Calculated properties

- fifth transition state in the aqueous oxidation of the Ge-Si bond of GeH(OH)2-SiH3 (a cluster model of SiGe) by H2O2 with F⁻, 3 further explicit waters, etchant at 1 mol/L, its parts already together, multistep oxidation; at this point: Ge-O forms, O-O breaks and 2 H transfers: ωB97M-V/SMD//B3LYP-D4 Ge-Si Wiberg bond order (bond to the leaving group) 0.32, intrinsic atomic orbital charge on the central Ge 0.66 e, intrinsic atomic orbital charge on the leaving Si 0.87 e, Ge-O Wiberg bond order (forming bond) 0.16
- silicon (Si) in Fd-3m, no. 227, Ni interstitial at the perfect screw (0°) dislocation, Burgers vector 1/2⟨110⟩, line along ⟨110⟩, core structure: glide set, reconstructed with a double period, one defect per 15.4 Å of line: r²SCAN distance from Ni to its nearest atom (in the bulk, charge 0) 2.29 Å, Löwdin charge of Ni (in the bulk, charge 0) 0.51 e, relaxation volume (in the bulk, charge 0) 4.3 Å³
- rhodium (Rh) in Fm-3m, no. 225, substrate-free layer, 2.96 nm thick, parallel to the (110) plane, 22 atomic layers: RPBE on rescaled r2SCAN geometries (remark: functionals differ widely on its moments) largest atomic magnetic moment 0.00 μB
- otherwise hydrogen-covered germanium (110) face, loss peak (mostly the Ge-H stretch of GeH bonded to three Ge; the lower in wavenumber of 2 such) in the infrared difference spectrum (after less before, reacting groups only, field normal to the surface, 20 cm-1 line width) of the step BH3(g) → BH2* + H* (at two bonded surface atoms (bare Ge and bare Ge)), 1.4 nm² cell: r2SCAN+rVV10 (remark: the product may have lower forms) harmonic wavenumber 2020 cm-1
- wurtzite GaN in P63mc, interstitial Pt, charge +3, spin 1/2, about C1 symmetry, nucleus: N with 4 Ga at 1.96 to 2.03 Å and 1 Pt at 2.39 Å, 2.39 Å from the atom with the most spin: DD-PBE0 on HSE06 geometries (remark: this charge is never the stable one) isotropic ¹⁴N hyperfine coupling a 36.9 MHz, axial ¹⁴N hyperfine coupling b (A∥ = a + 2b) 11.3 MHz, net spin on the atom (in its Voronoi cell) 0.217 electrons
- a-InGaZnO (In:Ga:Zn = 4:1:1), O atom (bonded to 4 In; 2.65 Å from the defect) at an O vacancy with one H 3.5 Å away (charge -1; as H on metal; the missing O was bonded to 2 In and 1 Ga; the metals nearest to the vacant site are In at 1.7 Å, In at 1.8 Å, In at 2.1 Å, In at 3.0 Å and In at 3.6 Å): r²SCAN (remark: such values missed their lab check; a learned potential made the glass; it may ionize in a larger cell; metals trap two of the electrons, and in HSE06 such forms are almost never as stable as charge +1) quadrupole coupling C_Q of ¹⁷O 1.96 MHz, field-gradient asymmetry η 0.56
- interstitial Si near the interface of SiO2 on Si(001) (model 3), 0.2 Å into the amorphous SiO2 from interface 1, bonded to 2 O + 2 Si at charge +2, bonded to 1 O + 2 Si at charge 0: HSE06 (remark: one site in one model) net spin moment (charge state 0) 0.00 μB, length of the Si atom's shortest bond, to O (charge state 0) 1.647 Å, intrinsic atomic orbital (IAO) charge of the Si atom (charge state 0) 0.29 e
- C in Fd-3m, As on C's site next to interstitial C, in its lowest form at each charge: r²SCAN relaxation volume (charge 0) 21.3 Å³, slope of the formation energy with tensile biaxial strain in the (001) plane (charge 0, minimum over orientations) -1279 meV/%, slope of the formation energy with tensile biaxial strain in the (001) plane (charge 0, maximum over orientations) -645 meV/%, slope of the formation energy with tensile strain under uniaxial stress along [110] (charge 0, minimum over orientations) -695 meV/%, slope of the formation energy with tensile strain under uniaxial stress along [110] (charge 0, maximum over orientations) -262 meV/%